Computed values

When one substitutional Cu at a first-layer N site on TiN(100) (relaxed Cu position: off-site) is calculated with BEEF-vdW on rescaled rev-vdW-DF2 geometries (remark: the same calculation in rev-vdW-DF2 missed its lab check on pure metals), the E_f(Cu_N) with μ_Cu from bulk Cu and μ_N = E(NH3, g) − 3/2 E(H2) is 2.34 eV.

We ran rev-vdW-DF2 on Nb_Si in CoSi2(110) (Co/Si-terminated, site depth 3.8 Å) (remark: this method missed its lab check on pure metals) and found that its substitution energy of Nb for Si relative to bulk Nb and bulk Si is 0.45 eV.

When Ir_Co in CoAl(110) (Al/Co-terminated, site depth 4.1 Å) is calculated with rev-vdW-DF2 (remark: this method missed its lab check on pure metals), the Ir_Co defect formation energy (μ_Ir from solid Ir, μ_Co from ferromagnetic bulk Co) is -0.57 eV.

We ran BEEF-vdW on rescaled rev-vdW-DF2 geometries on tin replacing one titanium atom 4.6 Å below the C54 TiSi2(131) surface terminated by silicon and titanium (cell edges a₀ < b₀ < c₀) (remark: the same calculation in rev-vdW-DF2 missed its lab check on pure metals) and found that its substitution energy E_sub (Sn from solid α-Sn, Ti to solid Ti) is 4.26 eV.